DFT results

PET-OMAD-S+D3(BJ) (machine-learned potential) run on Ca5Se4Te [I4/m] finished: volume = 25.2 Å3/atom
PET-OMAD-S+D3(BJ) (machine-learned potential) run on GeCl3 [R-3] finished: minimum optical phonon frequency ω_min at the Γ point (imaginary modes negative) = 34.44 cm-1
SevenNet-l3i5 (machine-learned potential) run on TiZrSnS6 [Cm] (remark: doubtful: it includes the strain energy of another functional's geometry) finished: formation energy = -1.03 eV atom⁻¹
HSEsol run on ZrTi3Si4 [Pm] finished: theoretical energy band gap = 0.00 eV
r²SCAN run on Sc3WRu4 [P4/mmm] finished: intrinsic resistivity at 300 K = 9.3 μΩ cm
PBEsol run on RbS4Sb2Tl [#5] finished: theoretical lowest direct bandgap = 1.042 eV
rVV10 run on alpha-plumbous oxide [#129] (remark: without LO-TO splitting) finished: highest-frequency Γ mode without LO–TO splitting = 386 cm-1
PBEsol run on CoNbSi [#216] finished: formation energy = -0.70 eV atom⁻¹
AM05 run on Cs2SeN2 [R-3m] (remark: without LO-TO splitting) finished: highest-frequency Γ mode without LO–TO splitting = 2092 cm-1
PBEsol+DMFT run on As2Mn2Sr [#164] (remark: not the ground state) finished: largest long-lived d-shell local moment in the paramagnetic state = 3.065 μB, largest unscreened (instantaneous) d-shell local moment = 3.336 μB
PBEsol run on Li2Ga2S3Se [C2] finished: m_h* (harmonic average over directions) = 0.550 m_e, G_VRH = 20.47 GPa, VRH Young's modulus = 53.26 GPa, Poisson's ratio (Voigt–Reuss–Hill average) = 0.301, longitudinal wave speed c_L in a polycrystal = 4.648 km/s
MACE-MPA-0 (machine-learned potential) run on Al4Bi2NP [#6] (remark: doubtful: it relaxed to a cell whose proportions differ from the given one's by over 8%) finished: volume = 22.5 Å3/atom
LDA run on Cl3Cs2Tl [#71], +1.5% biaxial strain parallel to (001) finished: theoretical lowest direct bandgap = 3.830 eV
r2SCAN+rVV10 run on Ti4Se5Te3 [P3m1] finished: electronic density of states near the Fermi level (within about 0.4 eV) = 0.529 states/eV per atom
PBEsol+U run on Rb2SnTe4Zn2 [#12] finished: theoretical energy band gap = 0.45 eV
PBEsol run on Cs2Mg2O7Si2 [#162] finished: elastic stiffness constant C33 = 253.3 GPa, elastic stiffness constant C44 = 50.49 GPa, Poisson's ratio (Voigt–Reuss–Hill average) = 0.277, longitudinal wave speed c_L in a polycrystal = 6.207 km/s, transverse sound velocity v_t of the polycrystalline aggregate = 3.450 km/s, elastic-constant Debye temperature T_D = 489.1 K
r²SCAN run on ordered CuIn0.5Al0.5O2 [#10] finished: CBM effective mass = 0.57 m_e
r²SCAN run on Co3GaSc2 [#166], uniaxial strain ε = +0.5% along [1-100] finished: minimum optical phonon frequency ω_min at the Γ point (imaginary modes negative) = 85.80 cm-1
r2SCAN+D3(BJ) run on AgCsMgSe2 [#67] (remark: without LO-TO splitting) finished: highest-frequency Γ mode without LO–TO splitting = 351 cm-1
PBEsol run on SiTe2 (silicon ditelluride) [#227] finished: minimum optical phonon frequency ω_min at the Γ point (imaginary modes negative) = 25.81 cm-1
HISS run on WGe2 (tungsten digermanide) [#180] finished: volume = 14.7 Å3/atom
HSE06 run on MgRuPd2 [P4/mmm] finished: minimum optical phonon frequency ω_min at the Γ point (imaginary modes negative) = 115.8 cm-1
HSE06 run on Rh3Ta4 [#191] (remark: doubtful: it includes the strain energy of another functional's geometry) finished: formation energy = -0.51 eV atom⁻¹
HSE06 run on CaGaGeRh3 [#187] finished: minimum optical phonon frequency ω_min at the Γ point (imaginary modes negative) = 59.20 cm-1